Simulation summary

compound  case  method  remark  result
Ni at the Σ13 (431)[-111] symmetric tilt grain boundary in bcc Mo  one solute atom per 1.01 nm²  r2SCAN  not checked against measurements  FS segregation energy with the solute in its most stable site on either fracture surface, substitutional site in bulk Mo as zero (negative = bound) -1.25 eV
indium at the coincidence-lattice interface between Mo(110) and bcc Ta(110)  solute coverage 1 atom per 0.63 nm², 9:8 coincidence cell, 19.5° rotation, Ta strained 1.1% and 1.1%  r2SCAN  not checked against measurements; an idealized interface, with no sites tried inside the Ta; an atom of the conductor has entered the other material  impurity segregation energy at the cleaved Ta surface with respect to a substitutional site in the Mo bulk (negative values favour segregation) -1.43 eV